the gas-phase ion-pair formation e⁻ + Ph → C6H4⁺ (SMILES c1ccccc#1) + H⁻ + e⁻, parent molecule: phenyl radical / PBE0-D3(BJ)//ωB97X-D3(BJ) (remark: not checked against measurements) / thermodynamic threshold (T = 0 K): 12.50 eV
gas-phase ion-pair formation e⁻ + Ir(hfac)(CO) → Ir(CO)⁺ + hfac⁻ + e⁻, hfac: hexafluoroacetylacetonato / PBE0-D3(BJ)//ωB97X-D3(BJ) (remark: not checked against measurements) / thermodynamic threshold (T = 0 K): 8.33 eV